Simulation summary

Formula; System; Functional; Remark; log10 of the equilibrium fractional coverage by the intact molecule at 250 °C, ignoring reactions
bare TiN(100); (ethylcyclopentadienyl)(pyrrolyl)ruthenium adsorbed, 1.16 nm² cell, gas at 10 Pa; transition-state theory on rev-vdW-DF2//r²SCAN+rVV10; "not checked against measurements; a lower, reacted state exists"; -1.2